Computed values

| compound | space group | case | theory | net moment [μB per atom] |
|---|---|---|---|---|
| Cr₃Te₂Se₂ | C2/m, #12 | opposite spins on successive (010) layers | PBEsol | 0.00 |
| RuCo₂Ni | Cm, #8 | +2.25% [100]/[010] shear strain | BLYP | 0.75 |
| ordered Mn₂FeIn₀.₅Ga₀.₅ | Pmmm, #47 | with the lattice vectors of Mn₄Fe₂AlGa | vdW-DF-cx | 1.37 |
| Fe₆CoPt₂Ru | P4mm, #99 | - | r2SCAN | 1.96 |
| NiCoSi | P4/nmm, #129 | - | r2SCAN | 0.28 |
| Cs2NaCrF6 | Fm-3m | - | TPSS | 0.30 |
| FeAu | R-3m | - | GAM | 1.53 |
| WMnFeZn | F-43m | on the lattice of WMnFeAl | OFR2 | 0.22 |
| Rb₂VF₄ | I4/mmm, #139 | parallel spins | LDA | 0.43 |
| MnCo₂B₄ | Immm, #71 | up-up-down-down antiferromagnetic order | r2SCAN | 0.00 |
| Co₃Pt₂ | P-3m1, #164 | (0001) plane strained biaxially by -1.5% | AM05 | 1.07 |
| NiLi₂CuO₄ | P2/m, #10 | - | HSE06 | 0.37 |